compound	system	theory	remark	surface stress along the cell's 5.90 Å edge (positive if tensile) [N/m]	surface stress perpendicular to the cell's 5.90 Å edge (positive if tensile) [N/m]	magnitude of the shear surface stress along the cell's 5.90 Å edge [N/m]
a free-standing (100) film of 6 cation layers cut from rutile (P42/mnm) TiO2	2×2 cell, with 5 H2O taken up on each face per 54 Å² cell	r2SCAN+rVV10	not checked against measurements	1.37	-0.93	0.00